Computed values

r2SCAN ΔSCF on r2SCAN+rVV10 geometries gives a surface Zn atom (bonded to 3 O, and to N of the adsorbate; 1.0 Å below the adsorbate-free surface's top heavy atom) beside intact adsorbed HfCp(NMe2)3 on hydroxylated (0001) slab of wurtzite ZnO (bridging OH: 5.6 nm⁻²) (surface concentration Γ = 0.92 nm⁻²) (remark: its lab check passed, but had no case like this; the slab has an unscreened polarization field; partly dissociated, with a bond stretched by over 18%; the slab's own field lowers the top's lines by roughly 0.2 eV against the substrate's; its calibration, in a metal, may not carry over; a bond of the surface opens; less sure, as electrons probably drifted into a level that the hole pulls down) a core-level Zn 2p3/2 binding energy (from the vacuum level of the adsorbate-free surface, calibrated to one measured line) of 1024.13 eV.